DFT results

[DFT (r2SCAN)] BaCa2MgSi2O8 (space group P-3), temperature: 300 K: lattice thermal conductivity (a) = 3.2 W/(m K), lattice thermal conductivity (b) = 3.2 W/(m K), lattice thermal conductivity (c) = 3.7 W/(m K)
[DFT (r2SCAN)] Na3AgS2 (space group Ibam), temperature: 300 K: lattice thermal conductivity = 1.8 W/(m K), isotopically pure lattice thermal conductivity = 1.8 W/(m K), lattice thermal conductivity in 100 nm grains = 1.4 W/(m K), lattice thermal diffusivity = 1.1 mm²/s, isochoric heat capacity = 1.69 MJ/(m³ K), heat capacity weighted anharmonic linewidth percent of frequency = 4.3